* hydroxylated h-La2O3(0001) with 10.0 OH nm⁻², surface O atom (bonded to O and 3 La; 2.6 Å below the adsorbate-free surface's top heavy atom) beside reacted Cl2 (split into 2 × Cl (on La)), coverage 0.83 per nm²: HSE06 ΔSCF on r²SCAN+rVV10 geometries (remark: its lab check passed, but had no case like this; one of several forms of this termination; the surface is metastable, as it has a lower form; other products may be lower; a little less sure, as it converged slowly) core-level O 1s binding energy (from the vacuum level of the adsorbate-free surface, calibrated to one measured line) 534.90 eV
* (0001) face of beta-Si3N4 bearing 6.0 OH and 6.0 NH species per square nanometre, surface O atom (bonded to Si, and to Si of the adsorbate; accepting an H bond from N; level with the adsorbate-free surface's top heavy atom) beside intact adsorbed Si2Cl6, coverage 0.67 per nm²: r²SCAN ΔSCF on r²SCAN+rVV10 geometries (remark: its lab check passed, but had no case like this; the surface is metastable, as it has a lower form; partly dissociated, with a bond stretched by over 18%; a bond of the surface opens) core-level O 1s binding energy (from the vacuum level of the adsorbate-free surface, calibrated to one measured line) 537.67 eV